Simulation summary

[r2SCAN+rVV10] copper(I) selenide (P42₁2): first-step O₂ uptake by mass = 3.9 %
[r²SCAN] AcCoO3 (Pm-3m): first-step O₂ uptake by mass = 4.0 %
[r2SCAN+rVV10] thallium gallium diselenide (I4̄m2): first-step O₂ uptake by mass = 5.6 %
[r2SCAN+rVV10] MgSn2As2 (I41/amd): first-step O₂ uptake by mass = 2.3 %
[r2SCAN+rVV10] Li₂MgAs₂ (lithium magnesium arsenide) (P6₃mc): first-step O₂ uptake by mass = 8.5 %
[r2SCAN+rVV10] copper diselenide (P1): first-step O₂ uptake by mass = 21.7 %
[r²SCAN] CuZnGaS₃ (copper zinc gallium sulfide) (I2₁2₁2₁): first-step O₂ uptake by mass = 4.1 %
[r2SCAN+rVV10] ordered MoSe₀.₅S₁.₅ (P3m1): first-step O₂ uptake by mass = 4.4 %
[r2SCAN+rVV10] WMoS4 (Pmm2): first-step O₂ uptake by mass = 11.8 %
[r2SCAN+rVV10] LiCuIn₂Te₄ (lithium copper indium telluride) (I4̄): first-step O₂ uptake by mass = 3.9 %
[r²SCAN] perovskite IrSrO₃ (Pnma): first-step O₂ uptake by mass = 1.2 %
[r2SCAN+rVV10] NiWS₄ (nickel tungsten sulfide) (Ibam): first-step O₂ uptake by mass = 12.9 %
[r2SCAN+rVV10] ordered MoTe₀.₅S₃.₅ (P1): first-step O₂ uptake by mass = 23.5 %